Calculated properties

hybrid DFT (HSE06) run on SiO2 on polar GaN surfaces, O atom (bonded to 1 H at 0.97 Å, 1 Si at 1.70 Å and 1 Ga at 1.94 Å; bonded to the added H; 1.1 Å into the amorphous SiO2 from the interface at the Ga face (0001) of GaN) at an O vacancy with added H (charge +3; 1.6 Å into the amorphous SiO2 from the interface at the Ga face (0001) of GaN) in a stack (remark: one small model of the interface; atoms move off their sites; the passivant doesn't stay bonded at the defect) finished: ground-state intrinsic atomic orbital (IAO) charge on the oxygen atom = -0.73 e